{"compound": "Ti3Al4C6", "space_group": "R-3m", "system": "neutral point defect Al_Ti (site 1 of 2), cell size N_atoms = 52", "method": "BEEF-vdW", "density of states N(E) averaged over approximately E_F ± 0.4 eV [states/eV per atom]": 0.189}
{"compound": "CdSe", "space_group": "Fm-3m", "method": "DFT (PBEsol)", "remark": "doubtful: the average over energy may be far from the value at the Fermi level itself, and can even change the other way", "density of states N(E) averaged over approximately E_F ± 0.4 eV [states/eV per atom]": 0.340}
{"compound": "Ni2Sc", "space_group": "Fd-3m", "method": "DFT (PBEsol)", "density of states N(E) averaged over approximately E_F ± 0.4 eV [states/eV per atom]": 0.804}
{"compound": "NbZr4CN4", "space_group": "R3m", "system": "neutral point defect v_N (site 1 of 4), cell size N_atoms = 30", "method": "hybrid DFT (HSE06)", "density of states N(E) averaged over approximately E_F ± 0.4 eV [states/eV per atom]": 0.292}
{"compound": "La5Ge2Te", "space_group": "Fmmm", "method": "DFT-LDA", "density of states N(E) averaged over approximately E_F ± 0.4 eV [states/eV per atom]": 1.110}
{"compound": "Zn4Ag", "space_group": "I4/mmm", "system": "neutral point defect v_Ag, cell size N_atoms = 25", "method": "r2SCAN+D3(BJ)-ATM", "density of states N(E) averaged over approximately E_F ± 0.4 eV [states/eV per atom]": 0.261}
{"compound": "Pt3Co", "space_group": "P-6m2", "system": "point defect Fe_Co, 1 out of 9", "method": "hybrid DFT (HSE06)", "density of states N(E) averaged over approximately E_F ± 0.4 eV [states/eV per atom]": 0.510, "spin polarization near the Fermi level [%]": -16.86, "M_tot per cell [Bohr magnetons]": 28.96, "highest spin magnetic moment among all atomic sites [Bohr magnetons]": 3.691}
{"compound": "Sn3AlAg12", "space_group": "P4/mmm", "method": "DFT (r2SCAN)", "remark": "doubtful", "density of states N(E) averaged over approximately E_F ± 0.4 eV [states/eV per atom]": 0.263}
{"compound": "C15 Co2Ti", "space_group": "Fd-3m", "system": "point defect Mo_Co, 1 out of 16", "method": "DFT (PBEsol)", "density of states N(E) averaged over approximately E_F ± 0.4 eV [states/eV per atom]": 1.360}
{"compound": "CuPt7", "space_group": "Fm-3m", "method": "rMS-RPBEl", "density of states N(E) averaged over approximately E_F ± 0.4 eV [states/eV per atom]": 1.170}
{"compound": "ZrHf3C2N2", "space_group": "R3m", "system": "point defect Si_C (next to 3 Hf and 3 Zr), 1 out of 8", "method": "GAM", "density of states N(E) averaged over approximately E_F ± 0.4 eV [states/eV per atom]": 0.248}
{"compound": "SnSi3CGe3", "space_group": "Amm2", "system": "point defect In_Si (4-fold site), 1 out of 12", "method": "MS-PBEl", "density of states N(E) averaged over approximately E_F ± 0.4 eV [states/eV per atom]": 0.245}
{"compound": "Ru8VTa5Sc2", "space_group": "I4/mmm", "method": "DFT (PBEsol)", "density of states N(E) averaged over approximately E_F ± 0.4 eV [states/eV per atom]": 0.815, "spin polarization near the Fermi level [%]": 18.50, "Hill-averaged shear modulus G_H [GPa]": 90.11, "Hill Young's modulus E_H [GPa]": 240.3, "highest Γ-point phonon frequency of the simulation cell [cm-1]": 290.6, "highest spin magnetic moment among all atomic sites [Bohr magnetons]": 1.268}
{"compound": "Cr2La2C3", "space_group": "C2/m", "system": "point defect Cu_Cr, 1 out of 8", "method": "mBEEF", "density of states N(E) averaged over approximately E_F ± 0.4 eV [states/eV per atom]": 0.629}
{"compound": "Cu3SrGe2", "space_group": "P63/mmc", "system": "neutral point defect v_Cu (7-fold site), cell size N_atoms = 36", "method": "DFT (PBEsol)", "density of states N(E) averaged over approximately E_F ± 0.4 eV [states/eV per atom]": 0.390}
{"compound": "YTiPt6", "space_group": "P4/mmm", "method": "MS-B86bl", "density of states N(E) averaged over approximately E_F ± 0.4 eV [states/eV per atom]": 0.444}